Simulation summary

Calculations on an O vacancy near the interface of SiO2 on the polar faces of 4H-SiC (5.6 Å into the amorphous SiO2 from interface 2, the C face, (000-1), of 4H-SiC against SiO2, total charge 0, reaction: Si-Si + H2O → Si-OH + H-Si) with HISS (remark: one path at one site in one model; an end point may not be fully relaxed; not checked against measurements) yield an activation barrier in the forward direction of 1.96 eV, a reverse reaction barrier of 3.31 eV and an EFS − EIS of -1.35 eV.